Simulation summary

crystal; space group; case; method; HSE06-calculated ionization energy (IE) [eV]; HSE06 electron affinity [eV]
delafossite CuCoO2; R-3m; (11-20) surface, against: water; HSE06, with the vacuum from r2SCAN; 5.67; 3.23